Calculated properties

At the DD-PBE0 on HSE06 geometries level, a phosphorus atom occupying an oxygen lattice site in wurtzite OZn (charge 0, spin 1/2, about C1 symmetry) shows a net spin magnetization summed over all O sites of 0.26 electrons, a net spin magnetization summed over all P sites of 0.54 electrons and a net spin magnetization summed over all Zn sites of 0.20 electrons.

At the HSE06 level, a tin atom occupying a titanium lattice site in anatase O2Ti (space group I41/amd) (charge +1, spin 1/2, about C2v symmetry) shows a net spin magnetization summed over all O sites of 1.06 electrons, a net spin magnetization summed over all Sn sites of 0.00 electrons and a net spin magnetization summed over all Ti sites of -0.05 electrons.

At the PBEsol on HSE06 geometries level, a platinum atom occupying a silicon lattice site in α-quartz O2Si (charge 0, spin 1, about C2 symmetry) shows a net spin magnetization summed over all O sites of 1.05 electrons, a net spin magnetization summed over all Pt sites of 0.93 electrons and a net spin magnetization summed over all Si sites of 0.02 electrons.

According to PBEsol on HSE06 geometries, S on Si's site next to interstitial O in diamond cubic Si (space group Fd-3m) (charge +1, spin 1/2, about C1 symmetry) has a net spin magnetization summed over all O sites of 0.01 electrons, a net spin magnetization summed over all S sites of 0.05 electrons and a net spin magnetization summed over all Si sites of 0.94 electrons.

According to DD-PBE0 on HSE06 geometries, an antimony atom occupying a zirconium lattice site in monoclinic O2Zr (space group P21/c) (charge 0, spin 1/2, about C1 symmetry) (remark: this charge is never the stable one) has a net spin magnetization summed over all O sites of 0.61 electrons, a net spin magnetization summed over all Sb sites of 0.33 electrons and a net spin magnetization summed over all Zr sites of 0.06 electrons.

At the HSE06 level, a silicon vacancy defect in O4SiZr (space group I41/amd) (charge -3, spin 1/2, about Cs symmetry) (remark: this charge is never the stable one) shows a net spin magnetization summed over all O sites of 1.00 electrons, a net spin magnetization summed over all Si sites of 0.01 electrons and a net spin magnetization summed over all Zr sites of -0.01 electrons.

At the DD-PBE0 on HSE06 geometries level, an oxygen interstitial in cubic O3Y2 (space group Ia-3) (charge +1, spin 1/2, about C1 symmetry) shows a net spin magnetization summed over all O sites of 1.01 electrons and a net spin magnetization summed over all Y sites of -0.01 electrons.